Task: estimate the DFT (PBEsol) result for AgCu2MnSe4 (No. 39).
Answer: net spin moment 0.27 Bohr magnetons per atom

Q: What does MS2 give for YbAu3B2 (No. 191)?
A: The density of states within about 0.2 eV of the Fermi energy is 0.409 states/eV per atom.

Q: What does r2SCAN meta-GGA give for C16H24F4CuN2 (C2) (remark: doubtful: it includes the strain energy of another functional's geometry)?
A: The formation energy is -0.40 eV/atom.

Q: What does DFT (PBEsol) give for BaPd2Al5 (No. 71)?
A: The density of states within about 0.2 eV of the Fermi energy is 0.334 states/eV per atom.

Q: What does SG4 give for VTa3C3Si (No. 160) (remark: doubtful: it includes the strain energy of another functional's geometry)?
A: The formation energy is -0.53 eV/atom.

Q: What does r²SCAN+SOC give for La2BiTe (Fddd)?
A: The mean atomic volume is 35.5 Å3/atom.

When unstrained MnAlGe (Cu2Sb type, P4/nmm) is measured, the ordered moment is 1.7 μB (for Mn, M(I) site).
Q: What does DFT-LDA give for Cu2Sb-type MnAlGe (biaxially strained by -2.25% in the (001) plane)?
A: The density of states within about 0.2 eV of the Fermi energy is 0.627 states/eV per atom, the spin polarisation in the vicinity of the Fermi level is -48.96 % and the largest on-site spin moment is 1.712 μB.

Q: What does HSE06 hybrid DFT give for Fe7InN2 (Fm-3m) (+1.5% biaxial strain in the (001) plane) (remark: doubtful)?
A: The strain energy per atom is 3.211 meV/atom and the mean in-plane stress (negative in compression) is 3.260 GPa.